Computed values

compound, space group, system, functional, remark, typical distance from Cl to the nearest Cl [Å], typical distance from Cl to the nearest Si [Å], typical distance from Cl to the nearest Ni [Å], typical distance from Si to the nearest Si [Å], typical distance from Si to the nearest Ni [Å], typical distance from Ni to the nearest Ni [Å]
NiSi, Pnma, "randomly placed Cl atoms on Si sites, 12.0 per 100 lattice sites, or 24% of the Si sites", DFT (PBEsol), "a cell changed shape, which a film might not allow", 3.10, 2.98, 2.24, 2.64, 2.25, 2.58